{"compound": "Fe2Cs2Br7", "space_group": "Cm, no. 8", "method": "r2SCAN+U+rVV10 shifted to the HSE06 gap", "calculated excess of the optical onset over the energy gap [eV]": 0.00, "absorption threshold for vertical transitions at α = 10 μm⁻¹ [eV]": 2.12, "absorption coefficient at 589 nm from direct transitions [per μm]": 0.00, "ideal solar cell efficiency η (thickness L = 0.5 μm, direct absorption) [%]": 9.5}
{"compound": "NaLuSe2O8", "space_group": "C2/m, no. 12", "method": "r2SCAN shifted to the HSE06 gap", "absorption threshold for vertical transitions at α = 1 μm⁻¹ [eV]": 6.20, "calculated excess of the optical onset over the energy gap [eV]": 0.53, "absorption threshold for vertical transitions at α = 10 μm⁻¹ [eV]": 6.75, "absorption coefficient at 589 nm from direct transitions [per μm]": 0.00, "ideal solar cell efficiency η (thickness L = 0.5 μm, direct absorption) [%]": 0.0}
{"compound": "CuAgF4", "space_group": "P21/c, no. 14", "method": "r²SCAN", "bulk modulus B_0 [GPa]": 51}
{"compound": "RhNi2Cr", "space_group": "Pmm2, no. 25", "method": "r²SCAN", "formation energy from the elements [eV atom⁻¹]": 0.00}
{"compound": "V3RhO9", "space_group": "C2/c, no. 15", "method": "r²SCAN", "V–O nearest-neighbor distance [Å]": 1.66, "Rh–O nearest-neighbor distance [Å]": 1.98}
{"compound": "CaTl2GeCl6", "space_group": "R-3, no. 148", "method": "r2SCAN+rVV10", "average electron effective mass [m_e]": 1.10}
{"compound": "CuRb6F12", "space_group": "R-3, no. 148", "method": "HSE", "calculated min. direct gap [eV]": 3.26}
{"compound": "ZnAu8Pd2", "space_group": "C2/m, no. 12", "method": "r²SCAN", "volume per atom [Å³ per atom]": 16.7}
{"compound": "bismuth(III) iodide (BiI3)", "space_group": "P-31m, no. 162", "method": "r2SCAN+rVV10", "in-plane (ab) electron effective mass [m_e]": 0.43, "electron effective mass along c [m_e]": 1.1}
{"compound": "Sc7Bi", "space_group": "Fm-3m", "method": "r²SCAN", "zz component of the Bi electric-field-gradient tensor in its principal axis system [×10²¹ V/m²]": 0.00}
{"compound": "DyPrNa2O4", "space_group": "I-4m2, no. 119", "method": "r²SCAN", "in-plane (ab) electron effective mass [m_e]": 0.46, "electron effective mass along c [m_e]": 0.34}
{"compound": "HgIn2IBr", "space_group": "C2/m", "method": "r2SCAN+rVV10", "5d orbital population per Hg atom (occupied states)": 10, "centre of gravity of the occupied Hg 5d states with respect to the top of the valence band [eV]": -7.00, "5s orbital population per In atom (occupied states)": 1.7, "centre of gravity of the occupied In 5s states with respect to the top of the valence band [eV]": -4.18, "5p orbital population per In atom (occupied states)": 1.3, "5p orbital population per I atom (occupied states)": 5.2}